DFT results

compound & system & method & remark & forward barrier from the local minimum just before the transition state [eV] & reverse barrier from the local minimum just after the transition state [eV] \\
\hline
the reaction NH3* + F* → NH2* + HF* on β-Mo2N(001) & - & non-spin-polarized r²SCAN+rVV10//rev-vdW-DF2 & the same calculation in rev-vdW-DF2 missed its lab check; these minima needn't be the lowest & 1.495 & 0.047 \\
chain-C6(ad) → CCCC(ad) + C2(ad) on iridium (211) & chain-C6: a chain of bare carbon atoms & non-spin-polarized r²SCAN+rVV10//rev-vdW-DF2 in VASP & the same calculation in rev-vdW-DF2 missed its lab check; these minima needn't be the lowest & 0.493 & 1.458 \\
the reaction CH2C* → CH2* + C* on MnP-type RhSi(011) & - & non-spin-polarized r²SCAN+rVV10//rev-vdW-DF2 in VASP & the same calculation in rev-vdW-DF2 missed its lab check; these minima needn't be the lowest & 1.448 & 0.191 \\
surface reaction CH$_3$CH$_2$OH* + O* ⟶ CH$_3$CH$_2$O* + OH* on the Mo(110) slab & - & non-spin-polarized r²SCAN+rVV10//rev-vdW-DF2 in VASP & the same calculation in rev-vdW-DF2 missed its lab check; these minima needn't be the lowest & 0.172 & 0.214 \\
the reaction CH3O* → CH3* + O* on NiSi2(111) & - & non-spin-polarized r²SCAN+rVV10//rev-vdW-DF2 in VASP & the same calculation in rev-vdW-DF2 missed its lab check; these minima needn't be the lowest & 2.489 & 2.277 \\
reaction NH* → H* + N* on Al3Ta(110) & - & non-spin-polarized r²SCAN+rVV10//rev-vdW-DF2 in VASP & the same calculation in rev-vdW-DF2 missed its lab check; these minima needn't be the lowest & 1.823 & 0.906 \\
the reaction CH2C(C)C* → CH2CC* + C* on Ru(0001) & - & non-spin-polarized r²SCAN+rVV10//rev-vdW-DF2 & the same calculation in rev-vdW-DF2 missed its lab check; these minima needn't be the lowest & 0.553 & 0.479 \\
reaction CHC* → CH* + C* on HfN(100) & - & non-spin-polarized r²SCAN+rVV10//rev-vdW-DF2 in VASP & the same calculation in rev-vdW-DF2 missed its lab check; these minima needn't be the lowest & 2.269 & 1.250 \\
H$_2$O$_2$* dissociation to 2 OH* on Cu(111) & - & non-spin-polarized r²SCAN+rVV10//rev-vdW-DF2 & the same calculation in rev-vdW-DF2 missed its lab check; these minima needn't be the lowest & 0.011 & 3.773 \\
the reaction AlCl3* → AlCl2* + Cl* on Al3Sc(111) & - & non-spin-polarized r²SCAN+rVV10//rev-vdW-DF2 & the same calculation in rev-vdW-DF2 missed its lab check; these minima needn't be the lowest & 0.125 & 0.068 \\
reaction CH2NH* → CH2* + NH* on C49-TiSi2(021) & - & non-spin-polarized r²SCAN+rVV10//rev-vdW-DF2 & the same calculation in rev-vdW-DF2 missed its lab check; these minima needn't be the lowest & 0.265 & 1.394 \\
reaction NH3* + Cl* → NH2* + HCl* on γ-TiAl(110) & - & non-spin-polarized r²SCAN+rVV10//rev-vdW-DF2 & the same calculation in rev-vdW-DF2 missed its lab check; these minima needn't be the lowest & 1.808 & 0.602 \\
CH$_3$CH$_2$CH$_2$CH$_2$* → CH$_3$CH$_2$CH$_2$CH* + H* on TiN(100) & - & non-spin-polarized r²SCAN+rVV10//rev-vdW-DF2 in VASP & the same calculation in rev-vdW-DF2 missed its lab check; these minima needn't be the lowest & 1.000 & 0.334 \\
CH$_2$CHCH* → CHCHCH* + H* on IrAl(110) & - & non-spin-polarized r²SCAN+rVV10//rev-vdW-DF2 & the same calculation in rev-vdW-DF2 missed its lab check; these minima needn't be the lowest & 0.289 & 0.359 \\
dissociation of adsorbed CH$_3$C(C)CH into adsorbed CH$_3$C(C)C and H on Rh(111) & - & non-spin-polarized r²SCAN+rVV10//rev-vdW-DF2 in VASP & the same calculation in rev-vdW-DF2 missed its lab check; these minima needn't be the lowest & 0.715 & 0.611 \\
decomposition of *Nb(CO)$_2$ to *Nb(CO) and *CO over NbSi$_2$(10-12) & - & non-spin-polarized r²SCAN+rVV10//rev-vdW-DF2 in VASP & the same calculation in rev-vdW-DF2 missed its lab check; these minima needn't be the lowest & 0.608 & 0.035 \\